DFT results

With r2SCAN+rVV10, we obtain for Fe incorporated on the Mo sublattice (FeMo) in 2H-MoSe₂ [#194] a m_loc(Fe), q = -1, PAW-sphere projection of 2.61 μ_B and a m_loc(Fe), q = -2, PAW-sphere projection of 2.84 μ_B.